{"compound": "tetragonal Sr2ZrSnO6", "space_group": "P4/mbm, No. 127", "method": "r²SCAN", "remark": "doubtful: it includes the strain energy of another functional's geometry", "E − E(I4/m ordering) [meV/atom]": 9.929}
{"compound": "rhombohedral Hf3V2N5", "space_group": "R-3m, No. 166", "method": "PBE", "volumetric mass density [g cm⁻³]": 11.09, "mean nearest-neighbor separation [Å]": 2.180, "lattice parameter along the a axis [Å]": 3.145, "unit-cell parameter c [Å]": 37.10, "mean bond length between the V site and its 6 nearest neighbours [Å]": 2.140}
{"compound": "BaCd2P2", "space_group": "P-3m1", "system": "+1% biaxial strain in the (11-20) plane", "method": "PBEsol", "m_e* [m₀]": 0.07}
{"compound": "orthorhombic NbVN2", "space_group": "Pmm2, No. 25", "system": "under biaxial strain of +2.25% in the (001) plane", "method": "PBEsol", "lattice parameter along the a axis [Å]": 2.811, "b-axis lattice constant [Å]": 2.902, "unit-cell parameter c [Å]": 4.834, "volumetric mass density [g cm⁻³]": 7.235, "mean nearest-neighbor separation [Å]": 2.134, "min. N–1NN distance [Å]": 2.104}
{"compound": "tetragonal TiNbRu2", "space_group": "P4/mmm, No. 123", "method": "MACE-MPA-0 (machine-learned potential)", "C44 [GPa]": 57.51, "Voigt-Reuss-Hill Poisson ratio ν_VRH": 0.352, "speed of sound (longitudinal, polycrystalline) [km s⁻¹]": 5.840, "v_t (polycrystal) [km s⁻¹]": 2.789, "Debye temperature from elastic wave velocities [K]": 376.4}
{"compound": "orthorhombic Mn3CuZn4", "space_group": "Cmmm, No. 65", "system": "shear strain of +3.6% between the [010] and [001] directions", "method": "PBEsol", "net spin moment [μ_B/atom]": 1.0}
{"compound": "TaWN2", "space_group": "Pmm2", "method": "PBEsol", "first-shell W bond distance (max.) [Å]": 2.197}
{"compound": "trigonal HfSiC2", "space_group": "P3m1, No. 156", "method": "PBEsol", "C33 [GPa]": 346.7, "C44 [GPa]": 2.91, "orientationally averaged effective hole mass (harmonic average) [m₀]": 0.808}
{"compound": "tetragonal AlPd6Au", "space_group": "P4/mmm, No. 123", "method": "EAM (force field)", "C44 [GPa]": 59.82}
{"compound": "tetragonal Ga2AlAs3", "space_group": "P-4m2, No. 115", "system": "under biaxial strain of +3% in the (110) plane", "method": "PBE+D3(BJ)", "orientationally averaged effective hole mass (harmonic average) [m₀]": 0.079}
{"compound": "tetragonal ordered Ba0.5Sr0.5NbO3", "space_group": "P4/mmm, No. 123", "method": "PBE", "volumetric mass density [g cm⁻³]": 6.126, "mean nearest-neighbor separation [Å]": 2.206, "lattice parameter along the a axis [Å]": 4.096, "unit-cell parameter c [Å]": 8.189, "mean bond length between the Nb site and its 6 nearest neighbours [Å]": 2.048}
{"compound": "monoclinic Ga2AlInAsBi3", "space_group": "Cm, No. 8", "method": "LDA", "mean atomic volume [Å^3/atom]": 30}
{"compound": "trigonal ordered Ga0.5Al0.5As", "space_group": "P3m1, No. 156", "system": "under biaxial strain of -1% in the (0001) plane", "method": "PBEsol", "remark": "without LO-TO splitting", "highest optical phonon frequency at Γ [cm^-1]": 361}
{"compound": "hexagonal Y2SSe2", "space_group": "P-6m2, No. 187", "method": "PBEsol", "remark": "without LO-TO splitting", "highest optical phonon frequency at Γ [cm^-1]": 379}
{"compound": "zinc-blende AlP", "space_group": "F-43m, No. 216", "system": "shear strain of +1.5% between the [110] and [001] directions", "method": "PBE+D3", "orientationally averaged effective hole mass (harmonic average) [m₀]": 0.349}
{"compound": "cubic ordered Si0.5Ge0.5C2P4", "space_group": "P-43m, No. 215", "method": "PET-OMAD-S (machine-learned potential)", "mean atomic volume [Å^3/atom]": 58}